Computed values

α-cristobalite SiO2(101) with 4.9 Q3 silanols (single Si-OH) per nm², reaction O-HfI3* + H2O → O-HfI2(OH)* + HI (co-reactant's ligand exchange; following O-H* + HfI4 → O-HfI3* + HI; the grafted Hf is bonded to one O and one OH of the surface), periodic surface cell, 1.63 nm²
functional: r2SCAN+rVV10
d_Hf-O (new bond, final state): 1.97 Å